A sheet of ordered Sb2S1.5Se0.5Te was studied in PBEsol, where its a-axis length equals 4.019 Å, its b-axis length equals 6.948 Å and its height difference Δz between the highest and lowest atoms equals 6.944 Å.
Within r²SCAN+rVV10, a bismuth-on-germanium substitution (site 1 of 2) in Ge2Sb2SnTe6 (space group No. 8) (1 of 6 replaced) is found to have an a-axis length of 7.442 Å, a b-axis length of 4.303 Å, a lattice parameter c of 21.50 Å, an average bond length at the dopant site (3 nearest neighbors) of 3.038 Å and a relative change in volume per atom of 1.606 %.
Si2GeN4 (space group P21/m) was studied in LDA, where its a-axis length equals 7.701 Å, its b-axis length equals 2.950 Å and its lattice parameter c equals 7.732 Å.
Within PBEsol, Ag6InSn (space group P4/mmm) is found to have an a-axis length of 4.168 Å and a lattice parameter c of 8.253 Å.